Langmuir–Hinshelwood step from Ru(acac)3* and O* to Ru(CH<sub>3</sub>C(O)CHC(CH<sub>2</sub>)O)(acac)2* and OH* on Ru(10-15), acac: acetylacetonate | optB88-vdW//rev-vdW-DF2 (remark: this method puts whole depositions too far uphill) | reaction energy with each species adsorbed separately -0.31 eV
elementary step cyclo[CCHCHCHCH]* + O* -> cyclo[CCCHCHCH]* + OH* on the Mo(111) surface | rev-vdW-DF2 (remark: not checked against measurements) | reaction energy with each species adsorbed separately -0.12 eV
dried non-crystalline SiO<sub>2</sub> featuring exposed, strained Si sites and free OH groups at an areal density of 1.4 nm⁻², reaction O-H* + Ge2H6 → O-GeH3* + GeH4, supercell area of 1.45 nm² | rev-vdW-DF2//r2SCAN+rVV10 (remark: not checked against measurements; one patch of a glass that a learned potential made; the slab has a lower form) | ΔE, separated reactants → adsorbed products -0.26 eV | ΔE, separated reactants → separated products -0.03 eV | desorption energy E<sub>des</sub> of the gas-phase product 0.23 eV
Ta<sub>3</sub>N<sub>5</sub> (amorphous), reaction Ta-N + H2O → Ta-OH + H-N of one molecule with one Ta-N bond, lowest value found among bonds of this type | r2SCAN on r2SCAN+rVV10 geometries (remark: the same calculation in r2SCAN+rVV10 missed its lab check on reaction energies; a learned potential made the glass; the search is unsure in glasses with a metal; the attacked bond doesn't fully break) | reaction energy relative to the gas-phase molecule and the pristine glass (negative = exothermic) -1.29 eV